DFT results

| Crystal | Space group | System | Theory | Result |
|---|---|---|---|---|
| Ge3BiGaTe6 | Cm | - | r²SCAN+rVV10 | electronic DOS in a window of about ±0.4 eV centered on the Fermi energy 0.299 states/eV per atom |
| Ca$_{2}$PtAuN | #123 | P atom occupying a N lattice site, 1 in 8 | DFT-HSE06 | electronic DOS in a window of about ±0.4 eV centered on the Fermi energy 0.367 states/eV per atom |
| Hf$_{4}$ZnGaN$_{2}$ | #187 | Co atom occupying a Zn lattice site, 1 in 4 | BEEF-vdW | electronic DOS in a window of about ±0.4 eV centered on the Fermi energy 0.423 states/eV per atom |
| La$_{9}$InAl$_{2}$ | #123 | Y atom occupying a La lattice site (site 3 of 4), 1 in 18 | vdW-DF-cx | electronic DOS in a window of about ±0.4 eV centered on the Fermi energy 1.249 states/eV per atom |
| Mo$_{3}$RuN$_{4}$ | #187 | - | DFT-PBEsol | electronic DOS in a window of about ±0.4 eV centered on the Fermi energy 0.546 states/eV per atom |
| SrV$_{3}$O$_{8}$ | #12 | - | rev-vdW-DF2+SOC | electronic DOS in a window of about ±0.4 eV centered on the Fermi energy 0.313 states/eV per atom; highest spin moment of any atom 0.830 μB; magnitude of the largest atomic orbital magnetic moment 0.041 μB |
| La$_{2}$Ir$_{2}$Ni | #12 | neutral missing Ir atom, 30-atom cell | r²SCAN+SOC | electronic DOS in a window of about ±0.4 eV centered on the Fermi energy 0.656 states/eV per atom |
| MoIr$_{5}$RhGa | #47 | - | DFT-r2SCAN | electronic DOS in a window of about ±0.4 eV centered on the Fermi energy 0.596 states/eV per atom; G$_{H}$ 173.1 GPa; Hill-averaged Young's modulus 439.4 GPa; mixing enthalpy with respect to P4/mmm MoRh$_{6}$Ga and P4/mmm MoIr$_{6}$Ga -5.828 meV atom⁻¹; Poisson's ratio (Voigt–Reuss–Hill average) 0.270; polycrystalline longitudinal sound velocity 5.529 km s⁻¹ |